{"formula": "interstitial H in amorphous In-Ga-Zn oxide (In:Ga:Zn = 2:1:2)", "case": "161-atom sample no. 7", "xc": "DFT-HSE06", "remark": "a learned potential made the glass; not checked against measurements; the RPA puts such levels lower in energy", "transition level below conduction band (+1/-1, between each charge's most stable site, counting only the hydride at -1) [eV]": -1.08, "transition level below conduction band (+1/-1, between each charge's most stable site) [eV]": -0.57}
{"formula": "F on O's site in amorphous In-Ga-Zn oxide (In:Ga:Zn = 3:2:1)", "case": "at an O site originally bonded to Ga at 1.88 Å, Zn at 2.15 Å, In at 2.17 Å, Ga at 2.25 Å", "xc": "HSE06 (relaxed in HSE06)", "remark": "a learned potential made the glass; not checked against measurements; one site in one model", "transition level below conduction band (+1/-1) [eV]": -0.37}
{"formula": "O interstitial in amorphous InGaZnO₄", "case": "at a site where it rests at charge 0 as a peroxide ion, with O bonded to Ga at 1.88 Å, Zn at 1.98 Å, and O bonded to Zn at 2.02 Å, In at 2.45 Å", "xc": "DFT-HSE06", "remark": "a learned potential made the glass; not checked against measurements, and a related check on crystals missed; a single hole may be bound too weakly; one site in one model; includes a lasting rearrangement of the glass", "transition level below conduction band (0/-1) [eV]": 0.85, "transition level below conduction band (-1/-2) [eV]": 1.51, "transition level above valence band (0/-1) [eV]": 1.72, "transition level above valence band (-1/-2) [eV]": 1.06}
{"formula": "interstitial H in amorphous In-Ga-Zn oxide (In:Ga:Zn = 1:4:1)", "case": "174-atom sample no. 3", "xc": "DFT-r2SCAN", "remark": "a learned potential made the glass; not checked against measurements; the RPA puts such levels lower in energy", "transition level below conduction band (+1/-1, between each charge's most stable site, counting only the hydride at -1) [eV]": -0.47, "transition level below conduction band (+1/-1, between each charge's most stable site) [eV]": -0.40}
{"formula": "chlorine incorporated in place of oxygen in an amorphous oxide of In, Ga and Zn in the atomic ratio 1:1:2", "case": "at an O site originally bonded to Zn at 1.98 Å, In at 2.11 Å, Zn at 2.13 Å, In at 2.21 Å", "xc": "HSE06 (relaxed in HSE06)", "remark": "a learned potential made the glass; not checked against measurements; one site in one model", "transition level below conduction band (+1/-1) [eV]": -1.34}
{"formula": "nitrogen incorporated in place of oxygen in an amorphous In-Zn-O network (In-to-Zn ratio of 1 to 1)", "case": "at an O site originally bonded to Zn at 1.92 Å, Zn at 1.96 Å, Zn at 2.04 Å, In at 2.21 Å", "xc": "HSE06 (relaxed in HSE06)", "remark": "a learned potential made the glass; not checked against measurements, and a related check on crystals missed; one site in one model; includes a lasting rearrangement of the glass", "transition level below conduction band (+1/0) [eV]": -0.17, "transition level above valence band (+1/-1) [eV]": 1.88, "transition level above valence band (+1/0) [eV]": 2.17}
{"formula": "fluorine incorporated in place of oxygen in an amorphous In-Zn-O network (In-to-Zn ratio of 5 to 1)", "case": "at an O site originally bonded to Zn at 1.93 Å, In at 2.10 Å, In at 2.14 Å", "xc": "DFT-HSE06", "remark": "a learned potential made the glass; not checked against measurements; one site in one model; the ion has left its site, so it's more like an interstitial near a neutral vacancy; includes a lasting rearrangement of the glass", "transition level below conduction band (+1/-1) [eV]": -1.28}
{"formula": "interstitial O in amorphous In2O3", "case": "at a site where it rests at charge 0 as a peroxide ion, with O bonded to In at 2.17 Å, In at 2.46 Å, In at 2.46 Å, and O bonded to In at 2.12 Å, In at 2.22 Å", "xc": "HISS", "remark": "a learned potential made the glass; not checked against measurements, and a related check on crystals missed; one site in one model; includes a lasting rearrangement of the glass", "transition level below conduction band (0/-2) [eV]": 0.68, "transition level above valence band (0/-2) [eV]": 2.24}
{"formula": "O at an interstitial site in amorphous In-Ga-Zn oxide (In:Ga:Zn = 2:3:1 at. ratio)", "case": "at a site where it rests at charge 0 as a peroxide ion, with O bonded to Ga at 1.91 Å, In at 2.13 Å, and O bonded to Zn at 2.05 Å, In at 2.25 Å, In at 2.62 Å", "xc": "HSE06 (relaxed in HSE06)", "remark": "a learned potential made the glass; not checked against measurements, and a related check on crystals missed; one site in one model", "transition level below conduction band (0/-1) [eV]": 0.76, "transition level below conduction band (-1/-2) [eV]": 1.40, "transition level above valence band (0/-2) [eV]": 1.49, "transition level above valence band (0/-1) [eV]": 1.81, "transition level above valence band (-1/-2) [eV]": 1.17}
{"formula": "N on O's site in amorphous Ga-Zn oxide (Ga:Zn = 1:1)", "case": "at an O site originally bonded to Ga at 1.79 Å, Zn at 1.90 Å, Zn at 1.95 Å", "xc": "DD-PBE0", "remark": "a learned potential made the glass; not checked against measurements, and a related check on crystals missed; a single hole may be bound too weakly; one site in one model; includes a lasting rearrangement of the glass", "transition level below conduction band (+1/0) [eV]": 1.95, "transition level above valence band (+1/0) [eV]": 2.16}
{"formula": "nitrogen incorporated in place of oxygen in an amorphous oxide of In, Ga and Zn in the atomic ratio 10:1:1", "case": "at an O site originally bonded to In at 2.15 Å, In at 2.15 Å, In at 2.21 Å, In at 2.21 Å", "xc": "HSE06 (relaxed in HSE06)", "remark": "a learned potential made the glass; not checked against measurements, and a related check on crystals missed; the RPA puts such levels lower in energy; one site in one model", "transition level below conduction band (+1/-1) [eV]": 1.03}
{"formula": "nitrogen incorporated in place of oxygen in an amorphous In-Zn-O network (In-to-Zn ratio of 1 to 5)", "case": "at an O site originally bonded to Zn at 1.96 Å, Zn at 1.99 Å, Zn at 2.01 Å, Zn at 2.09 Å", "xc": "DFT-r2SCAN", "remark": "a learned potential made the glass; not checked against measurements, and a related check on crystals missed; the RPA puts such levels lower in energy; one site in one model", "transition level below conduction band (+1/-1) [eV]": 0.32}
{"formula": "interstitial O in amorphous Ga-Zn oxide (Ga:Zn = 5:1)", "case": "at a site where it rests at charge 0 as a peroxide ion, with O bonded to Ga at 1.89 Å, and O bonded to Ga at 1.93 Å, Ga at 1.96 Å", "xc": "DD-PBE0", "remark": "a learned potential made the glass; not checked against measurements, and a related check on crystals missed; one site in one model", "transition level below conduction band (0/-2) [eV]": 1.86, "transition level above valence band (0/-2) [eV]": 2.78}
{"formula": "fluorine incorporated in place of oxygen in an amorphous In-Ga-O network (In-to-Ga ratio of 3 to 1)", "case": "at an O site originally bonded to In at 2.15 Å, In at 2.16 Å, In at 2.17 Å, In at 2.21 Å", "xc": "DD-PBE0", "remark": "a learned potential made the glass; not checked against measurements; one site in one model", "transition level below conduction band (+1/-1) [eV]": -0.45}
{"formula": "H_i in a-In-Ga-O (In:Ga = 1:1)", "case": "180-atom sample no. 6", "xc": "DFT-r2SCAN", "remark": "a learned potential made the glass; not checked against measurements; the RPA puts such levels lower in energy", "transition level below conduction band (+1/-1, between each charge's most stable site, counting only the hydride at -1) [eV]": -1.13, "transition level below conduction band (+1/-1, between each charge's most stable site) [eV]": -0.87}
{"formula": "chlorine incorporated in place of oxygen in an amorphous oxide of In, Ga and Zn in the atomic ratio 2:2:1", "case": "at an O site originally bonded to In at 2.12 Å, Zn at 2.13 Å, In at 2.19 Å, In at 2.25 Å", "xc": "HISS", "remark": "a learned potential made the glass; not checked against measurements; one site in one model; includes a lasting rearrangement of the glass", "transition level below conduction band (+1/-1) [eV]": -0.83}